Calculated properties

Task: estimate the LAK on r2SCAN geometries result for an In atom (bonded to 5 O; to 6 O without the defect; 2.48 Å from the defect) at interstitial H (charge -1; as a hydroxyl; nearest metals Zn at 2.3 Å, Ga at 2.3 Å, In at 2.5 Å, Ga at 2.8 Å and In at 2.8 Å) in amorphous InGaZnO4 quenched at 3 K/ps (remark: such values missed their lab check, which had only other elements; a learned potential made the glass; it may ionize in a larger cell; metals trap two of the electrons, and in HSE06 such forms are almost never as stable as charge +1).
Answer: quadrupole coupling C_Q of ¹¹⁵In -138 MHz

Q: What does harmonic transition-state theory on rev-vdW-DF2 give for the reaction CuO(iPr-amd)* → Cu(iPr-amd)* + O* on Cu(111) (iPr-amd: N,N'-diisopropylacetamidinate) (remark: this method missed its lab check on barriers; the saddle has no imaginary mode on a rigid slab)?
A: The log10 of the forward rate constant in s⁻¹ (200 °C) is 4.9, the log10 of the forward rate constant in s⁻¹ (300 °C) is 6.3, the log10 of the forward rate constant in s⁻¹ (400 °C) is 7.2 and the log10 of the backward rate constant in s⁻¹ (300 °C, per site at unit coverages) is 10.1.